We ran r2SCAN-D4//ωB97X-D3(BJ) on e + HfH3 → H + HfH2+ + 2e (dissociative ionization, gas phase) (remark: not checked against measurements) and found that its thermodynamic threshold energy at 0 K is 10.27 eV.
We ran PBEsol ΔSCF on r2SCAN+rVV10 geometries on an O atom (in CH3O3S, which has no bond to the surface; bonded to S; accepting an H bond from O; one of 3 alike) of reacted MeSO3H (split into CH3O3S (with no bond to the surface) and H (on O)) on (111)-oriented TiN with O on every N site of the next growth layer and H attached to one of every three such O atoms (coverage 1.08 per nm²) (remark: not checked against measurements; an idealized termination; other products may be lower; the hole is probably overscreened in this small cell) and found that its core-level O 1s binding-energy shift (relative to O bonded to S in gaseous MeSO3H, after adding the adsorbate-free surface's work function) is -2.95 eV.
We ran r2SCAN+rVV10 on interstitial Zn in alpha-GeTe (R3m) and found that its minimum Zn–Ge interatomic distance in charge state +2 is 2.49 angstrom and its minimum Zn–Ge interatomic distance in charge state 0 is 2.42 angstrom.
We ran HSE06 ΔSCF on r2SCAN geometries on Al on Ti's site next to a vacancy of O in anatase TiO2 (I41/amd) (charge +1, atom: Al with 5 O at 1.77 to 1.86 Å, part of the defect) (remark: such values missed their lab check, which had only other elements; HSE06 may give another structure) and found that its Al 2p core-level binding energy shift relative to substitutional Al on the Ti site in charge state -1 is 0.09 eV.
When the reaction Ru(C2H5)(Cp)* → Ru(C2H5)* + (Cp)* on Ru(0001) is calculated with optB88-vdW//rev-vdW-DF2 (remark: this method puts whole depositions too far uphill), the reaction energy with each species adsorbed separately is -0.60 eV.
We ran PBE0-D3(BJ)//ωB97X-D3(BJ) on the gas-phase abstraction Ir(acac)(cod) + OH → Ir(CH3C(O)CHC(CH2)O)(cod) + H2O (acac: acetylacetonate, cod: 1,5-cyclooctadiene) (remark: the same calculation in ωB97M-V missed its lab check on transition metals' reaction enthalpies) and found that its reaction enthalpy ΔH_r (298 K) is -100.0 kJ/mol.
We ran transition-state theory on r2SCAN+rVV10 on the reaction N-H* + SiMe2(C2H4CF3)(NMe2) → N-SiMe2(C2H4CF3)* + HNMe2 (SiMe2(C2H4CF3)(NMe2) = (dimethylamino)dimethyl(3,3,3-trifluoropropyl)silane) on a-Si3N4 with 4.3 NH2/nm² and 4.3 NH/nm² (1.16 nm² cell, gas at 10 Pa) (remark: this method missed its lab check on sticking probabilities; its edge-sharing tetrahedra may be unusually reactive; one patch of a glass that a learned potential made; the slab has a lower form) and found that its log₁₀ of the net reaction rate per surface site (s⁻¹) at 150 °C, side reactions ignored is -10.7, its log₁₀ of the net reaction rate per surface site (s⁻¹) at 250 °C, side reactions ignored is -9.4, its log₁₀ of the net reaction rate per surface site (s⁻¹) at 350 °C, side reactions ignored is -8.5 and its log₁₀ of the net reaction rate per surface site (s⁻¹) at 450 °C, side reactions ignored is -7.8.
When a substitutional carbon impurity at the oxygen site in alpha-quartz O2Si (charge 0, spin 1, about C1 symmetry, nucleus: O with 2 Si at 1.61 Å, 3.3 Å from the atom with the most spin) is calculated with r2SCAN on HSE06 geometries, the oxygen-17 quadrupole coupling constant (QCC) is -5.19 MHz and the site spin magnetisation (Voronoi-cell integration) is 0.013 electrons.
When the reaction Si-O + NH3 → Si-NH2 + H-O of one molecule with one Si-O bond in amorphous SiO_x (x = 1.75) in a supercell of composition Si40O70 (at one 1.63 Å bond picked for a low product, with the attacked Si bonded to 4 O, and the leaving O to 2 Si at an angle of 139° to the bond, at the transition state) is calculated with r2SCAN+rVV10 (remark: the glass is a bond-switching model), the Bader charge on the attacked Si atom is 3.22 e, the QTAIM charge of the leaving O atom is -1.54 e, the QTAIM charge of the molecule's N atom is -1.52 e and the QTAIM charge of the transferred H atom is 0.55 e.
We ran rev-vdW-DF2//r2SCAN+rVV10 on the reaction Ni* + 2 Cl* + 2 CO(g) → NiCl2(CO)2(g) at the added Ni atom (originally bonded to 4 Cl) on NiCl2(10-14) with an extra NiCl2 formula unit (1.44 nm² cell) (remark: not checked against measurements; its electronic state is in doubt) and found that its overall energy of reaction per atom etched is -1.25 eV.
When the gas-phase abstraction Ru(dmbd)(CO)3 + H → Ru(CH3C(CH2)C(CH2)CH2)(CO)3 + H2 (dmbd: 2,3-dimethylbutadiene) is calculated with ωB97M-V//ωB97X-D3(BJ), the Eckart tunnelling correction κ for the highest-energy TS at 100 °C is 4.4, the Eckart tunnelling correction κ for the highest-energy TS at 200 °C is 2.4, the Eckart tunnelling correction κ for the highest-energy TS at 300 °C is 1.8 and the Eckart tunnelling correction κ for the highest-energy TS at 400 °C is 1.5.
We ran ωB97M-V/SMD//B3LYP-D4 on the third transition state in the aqueous cleavage of the Si-O bond of Si-OH at a corner of the cage Si4O6, whose other corners bear H (a cluster model of SiO2) by HF with H3O⁺ (3 further explicit waters, etchant at 1 mol/L, its parts already together, associative path; at this point: Si-O breaks) and found that its Si-O Wiberg bond order (bond to the leaving group) is 0.18, its IAO charge on the central Si atom is 1.96 e and its IAO-derived partial atomic charge on the O being displaced is -0.70 e.
We ran DFT-HSE06 on wurtzite GaN alloyed with Er at 41.7% of the cation sites (stress-free, one quasi-random Ga28Er20N48 cell) (remark: not checked against measurements) and found that its a-axis lattice constant is 3.450 angstrom and its c is 5.335 angstrom.
We ran ωB97M-V//ωB97X-D3(BJ) on gaseous Mo(NtBu)H (name: (tert-butylimido)hydridomolybdenum) (remark: a ground state's spin is unsure) and found that its change in anion energy upon geometry optimization from the neutral structure is -0.04 eV.
When the molybdenum interstitial in monoclinic Al7InN8 (Cm) (an ordered alloy, with the pure elements as reservoirs) is calculated with DFT-HSE06 (remark: a lower state may be missing; a hybrid suits this metal reservoir poorly; not checked against measurements), the midgap formation energy is 6.65 eV, the most stable charge state with the Fermi level at midgap is 2 e, the energy of formation for net charge +4 with the electron chemical potential at the VBM is -0.30 eV, the energy of formation for net charge +3 with the electron chemical potential at the VBM is 0.35 eV, the energy of formation for net charge +2 with the electron chemical potential at the VBM is 2.10 eV and the energy of formation for net charge +1 with the electron chemical potential at the VBM is 4.78 eV.
When a substitutional gallium impurity at the indium site in c-In2O3 (S6-symmetric In site, charge +2, no free-carrier scattering, 1e20 defects/cm³, 300 K, relaxation-time approximation) is calculated with PBEsol (partly with r2SCAN force constants) + T-matrix and Boltzmann transport (remark: the same calculation in r2SCAN missed its lab check on dopants that give free carriers; the defect's scattering is probably a little low; rough, as an atom is too loosely held to be harmonic), the phonon frequency at 50% thermal conductivity accumulation is 1.1 THz and the phonon mean free path at 50% cumulative thermal conductivity is 170 nm.
We ran rev-vdW-DF2//r2SCAN+rVV10 on the reaction Si-H* + Hf(MeCp)2Me(OMe) → Si-Hf(MeCp)2Me* + MeOH (Hf(MeCp)2Me(OMe) = methoxo(methyl)bis(methylcyclopentadienyl)hafnium) on Si(100)-(2×1), with one H on each dimer atom (1.18 nm² cell) (remark: not checked against measurements) and found that its reaction energy to the adsorbed products, relative to the separated reactants is 0.70 eV, its reaction energy between isolated reactants and isolated products is 0.84 eV and its energy required to desorb the gaseous product is 0.14 eV.
When the reaction O-H* + HfI4 → O-HfI3* + HI on native copper oxide modeled as Cu2O(100) with 5.6 bridging OH nm⁻² (1.43 nm² cell) is calculated with optB88-vdW//r2SCAN+rVV10 (remark: not checked against measurements), the reaction energy to the adsorbed products, relative to the separated reactants is -0.94 eV, the reaction energy between isolated reactants and isolated products is -0.78 eV, the reaction energy from the separated reactants to the separated products, with the surface annealed is -1.01 eV and the energy required to desorb the gaseous product is 0.16 eV.
We ran r2SCAN+rVV10 with HSE06 band edges on the hydrogen interstitial in wurtzite CdS (P63mc) (with the pure elements as reservoirs) (remark: not checked against measurements) and found that its midgap formation energy is 0.54 eV and its most stable charge state with the Fermi level at midgap is 1 e.
When the gas-phase reaction CuCl(NCMe) → CuCl + MeCN (NCMe: acetonitrile) is calculated with ωB97M-V//PBE0-D3(BJ) (remark: this method missed its lab check; unsure, as CCSD(T) disagrees), the BDE_298 is 159.5 kJ/mol, the ΔG (298 K, 1 bar) is 116 kJ/mol, the ΔG (500 K, 1 bar) is 85 kJ/mol and the ΔG (700 K, 1 bar) is 55 kJ/mol.
When an N dangling bond (backed by two Si) near the interface of Si2N2O on Si(001) (0.9 Å into the amorphous Si2N2O from interface 1, total charge -1, reaction: N-H + H in a bond of the channel → bare N + H2) is calculated with DFT-r2SCAN (remark: one path at one site in one model; the bonds that change differ from those named; not checked against measurements), the forward barrier height is 1.46 eV, the reverse barrier is 0.88 eV and the energy of the final state relative to the initial state is 0.58 eV.
We ran r2SCAN with spin–orbit coupling on cubic BSc3Sn (Pm-3m) (r2SCAN structure) and found that its Fermi velocity averaged over the Fermi surface is 2.83 ×10⁵ m/s.
We ran DFT-r2SCAN on a freestanding 2.95 nm thick membrane with (110) surface orientation, made of cubic AlRu (Pm-3m) (14 atomic layers, with 7.9 H atoms/nm² adsorbed in an ordered layer on the top face) and found that its adsorption height of H relative to the highest film atom is 0.97 angstrom, its closest contact distance from adsorbed hydrogen to any ruthenium atom is 1.82 angstrom and its closest contact distance from adsorbed hydrogen to any aluminum atom is 2.04 angstrom.
We ran ωB97X-D3(BJ) on gaseous Rh(C2H4)(CO) (name: carbonyl(ethylene)rhodium) and found that its Hirshfeld charge q(Rh) is 0.26 e, its q_Hirshfeld(C2H4) is -0.13 e, its Hirshfeld partial charge on the carbonyl (CO) ligand is -0.12 e, its net Hirshfeld spin population at the Rh site is 1.00, its Hirshfeld spin population on the ethylene ligand is 0.00 and its Hirshfeld spin on the bound CO is 0.00.
We ran r2SCAN+rVV10 on an antipolar Pbca ZrO2 (100) slab in vacuum (5 cation layers) (indexed on a 10.1 × 5.3 × 5.1 Å cell, bare) (remark: not checked against measurements; it may have no barrier to the lower form; only metastable) and found that its avg. O bond length (O CN = 2, higher-E_vac side) is 1.99 angstrom, its mean QTAIM charge of O coordinated by 2 cations at the surface with the higher vacuum level is -1.23 e, its avg. O bond length (O CN = 4, higher-E_vac side) is 2.23 angstrom and its mean QTAIM charge of O coordinated by 4 cations at the surface with the higher vacuum level is -1.37 e.
We ran LC-ωPBE-D3(BJ)/SMD//B3LYP-D4 on the aqueous reaction in which water, with the aid of HF, breaks the Si-Cl bond on post-halogen-etch silicon (modeled as the cluster SiH2(SiH3)-Cl) (3 further explicit waters, etchant at 1 mol/L, associative path) (remark: this method missed its lab check; rough, as its top isn't a saddle) and found that its Gibbs free energy barrier at 25 °C (largest rise from the reactants or any preceding minimum) is 35.3 kJ/mol and its log10 of the pseudo-first-order Eyring rate constant per bond in s⁻¹ at 25 °C and 1 mol/L etchant is 6.6.
When the gas-phase reaction AsEt3 → AsEt2 + Et is calculated with a collision-limit estimate on CCSD(T)//PBE0-D3(BJ) (remark: not checked against measurements), the upper limit of log10 k∞ (k∞ in s⁻¹) at 200 °C is -8.9, the upper limit of log10 k∞ (k∞ in s⁻¹) at 300 °C is -3.8 and the upper limit of log10 k∞ (k∞ in s⁻¹) at 400 °C is -0.3.
When SiMe3(OMe) adsorbed on bare CoSi2(111), ending in a Si-Co-Si trilayer (coverage 0.91 per nm², intact) is calculated with rev-vdW-DF2 (remark: not checked against measurements), the ΔE_ads (negative means binding) is -0.60 eV.
We ran BEEF-vdW on rev-vdW-DF2 geometries on an ordered monolayer of the thiol C11H24OS (R-SH → RS* + ½ H2, R = 11-hydroxyundecyl) on clean Cu(111) single-crystal surface (3.64 molecules per nm², 1 per cell) (remark: not checked against measurements; without the metal adatoms that real thiolates bind) and found that its energy of reaction per attached molecule starting from the unfunctionalised substrate and the gas (negative if downhill) is -1.38 eV.
When Zr on C's site in C (Fd-3m) is calculated with DD-RSH-CAM (remark: less sure for a partly filled d or f shell), the (+1/0) charge transition level above the VBM is 0.65 eV and the donor ionization energy (+1/0) is 4.91 eV.
When single Li adatom on suspended monolayer 1H (trigonal prismatic) MoS2 with one Mo site occupied by Nb is calculated with HSE06+rVV10 on r2SCAN+rVV10 geometries (remark: not checked against measurements), the cross-layer diffusion barrier starting at the landing site is 5.33 eV.
When the gas-phase electron-impact dissociative ionization ZrHF + e⁻ → H⁺ + ZrF + 2e⁻ is calculated with B2GP-PLYP-D3(BJ)//ωB97X-D3(BJ) (remark: not checked against measurements; a ground state's spin is unsure; spin-contaminated), the thermodynamic threshold energy at 0 K is 16.48 eV.